First-principles data

4H-SiC, vanadium-for-Si substitution next to a Mg-for-Si substitution, 4H polytype, charge -2, spin 1/2, on the quasi-cubic site of Si and the quasi-cubic site of Si, about C1 symmetry, nucleus: Si with 4 C at 1.81 to 1.90 Å, 3.1 Å from the atom with the most spin
functional: HSE
remark: the isotropic part lacks core polarization
isotropic ²⁹Si hyperfine coupling a: -26.5 MHz
axial ²⁹Si hyperfine coupling b (A∥ = a + 2b): -1.69 MHz

diamond cubic Si [Fd-3m], S on Si's site next to Sb on Si's site, charge 0, spin 1/2, about C3v symmetry, nucleus: Si with 4 Si at 2.34 to 2.36 Å, 5.83 Å from the atom with the most spin, mean of 3 alike
functional: HSE
remark: the cell is far too small for this state; the isotropic part lacks core polarization
isotropic ²⁹Si hyperfine coupling a: -20.0 MHz
axial ²⁹Si hyperfine coupling b (A∥ = a + 2b): -0.36 MHz